First-principles data

## Na2ZnGeSe4 in Pc
DFT (PBEsol) results
average bond length from Na to its 4 closest atoms: 2.957 angstrom

## monoclinic HgNa2SiSeTe3 in No. 8
DFT (PBEsol) results
average bond length from Na to its 4 closest atoms: 3.101 angstrom